First-principles data

Crystal  Space group  Case  Method  Remark  Isotropic hyperfine coupling constant of ¹⁷⁷Hf [MHz]  ¹⁷⁷Hf dipolar HFC A_dip (A∥ = A_iso + 2A_dip) [MHz]
HfO2  Pca21  C on O's site next to a vacancy of O, charge -1, spin 1/2, on the O site with 3 Hf at a mean 2.10 Å and the O site with 4 Hf at a mean 2.18 Å, about C1 symmetry, nucleus: Hf with 5 O at 2.09 to 2.22 Å and 1 C at 2.10 Å, 3.91 Å from the atom with the most spin  PBEsol on HSE06 geometries  hardly checked against measurements for such a metal; this charge is never the stable one; the electron may be partly the host's own; the orbital term is left out, and may be large; the isotropic part lacks core polarization  34.6  5.71
HZO  Pc  Ti_Hf, polar orthorhombic phase, Hf and Zr in alternate (001) planes, charge +2, spin 1, about C1 symmetry, nucleus: Hf with 7 O at 2.11 to 2.22 Å, 3.28 Å from the atom with the most spin  PBEsol on HSE06 geometries  hardly checked against measurements for such a metal; a lower, rearranged state exists; the isotropic part lacks core polarization  -6.27  -0.24
hafnon (hafnium silicate)  -  V_Si, charge 0, spin 1, about C1 symmetry, nucleus: Hf with 8 O at 1.97 to 2.36 Å, 4.19 Å from the atom with the most spin  PBEsol on HSE06 geometries  a lower, rearranged state exists; the state is in doubt; the isotropic part lacks core polarization  8.35  0.92